Calculated properties

## V6W5Mo (Immm), (001) surface, 19.3 Å film
GGA-PBEsol results
work function: 4.9 eV

## CoIrPt4Al8 (C2/m, no. 12)
HISS results
density of states within about 0.4 eV of the Fermi level: 0.121 states/eV per atom

## Pd9AuSn2 (P4/mmm, no. 123), neutral v_Pd (site 2 of 4), supercell of 24 atoms
HSE12s results
density of states within about 0.4 eV of the Fermi level: 0.460 states/eV per atom

## Ge2Sb4S3Te5 (Cm, no. 8), Al_Ge (site 2 of 2), substituted fraction x = 1/6
r²SCAN results
remark: doubtful: the moment doesn't fit the electron count, so bands are partly filled on this k-mesh
computed gap between filled and empty levels: 0.000 eV

## LaRuSi2 (P2_1/m, no. 11), Pt_Ru, substituted fraction x = 1/8
HSE results
density of states within about 0.4 eV of the Fermi level: 0.283 states/eV per atom

## TiCoAl (P-62m, no. 189)
r²SCAN results
lattice constant a: 6.888 Å
lattice constant c: 2.978 Å
density: 5.445 g/cm³
mean distance to the nearest neighbour: 2.486 Å
shortest distance between two atoms: 2.383 Å

## VPd2NiGe2 (P21/m), (100) surface, 12.4 Å film
GGA-PBEsol results
density of states within about 0.2 eV of the Fermi level: 0.711 states/eV per atom

## Co3Pd5 (P4/mmm, no. 123), Ir_Co (site 2 of 2), 8.33% Ir substitution
r²SCAN results
density of states within about 0.4 eV of the Fermi level: 0.805 states/eV per atom
spin polarisation near the Fermi level: -53.66 %
net spin moment of the cell: 29.8 μB
largest spin moment on one atom: 2.233 μB

## Hf5In (P4/mmm, no. 123), (110) facet, 6.6 Å slab
HSE results
computed band gap: 0.0 eV

## Co3PtNi2Cu2Al8 (I4mm, no. 107)
GAM results
remark: doubtful: it includes the strain energy of another functional's geometry
energy of formation: -0.5 eV/atom

## Co2PtNi3 (Amm2, no. 38), (010) facet, 7.7 Å slab
r²SCAN results
density of states within about 0.2 eV of the Fermi level: 0.937 states/eV per atom
spin polarisation near the Fermi level: -64.09 %
largest spin moment on one atom: 2.219 μB

## B1 titanium(IV) carbide, Rh_Ti, substituted fraction x = 1/16
HSE results
remark: doubtful: it includes the strain energy of another functional's geometry
substitution energy: 3.9 eV